Simulation summary

We ran hybrid DFT (HSE06) on CuHg2BSe3S (P1) and found that its calculated band gap is 0.82 eV.